DFT results

r²SCAN+rVV10 run on HgCdO2(100) with an IrGe4(0001) overlayer (remark: this method failed a lab check: work of separation) finished: work per unit area to separate the interface into two free surfaces = 1.35 J m-2